Computed values

| crystal | space group | case | method | theoretical bandgap [eV] |
|---|---|---|---|---|
| GeSi2 | C2/m | (100) slab, 5.8-Å-thick slab passivated with hydrogen | DFT-LDA | 1.40 |
| W6C5 | C2/m | (010) slab, 4.6 Å thick layer | GGA-PBEsol | 0.00 |